First-principles data

Br atom transfer from adsorbed TaBr₃ to the Si-terminated TaSi₂(101̄2) surface, leaving TaBr₂* by rev-vdW-DF2 → length of the breaking Ta-Br bond in the transition state 3.26 Å, ν‡ (magnitude of the imaginary frequency, fixed slab) 68 cm^-1, net atomic Bader charges summed over the adsorbate in the transition state -0.34 e, zero-point energy correction to the forward activation energy -0.01 eV
the reaction TaBr5* + AlI3* → AlBrI3* + TaBr4* on Al-terminated Al3Ta(110) by rev-vdW-DF2 (remark: further bonds break past the saddle) → length of the breaking Ta-Br bond in the transition state 3.29 Å, Br-Al bond length in the transition state (forming bond) 3.10 Å, ν‡ (magnitude of the imaginary frequency, fixed slab) 42 cm^-1, net atomic Bader charges summed over the adsorbate in the transition state -3.02 e, zero-point energy correction to the forward activation energy -0.01 eV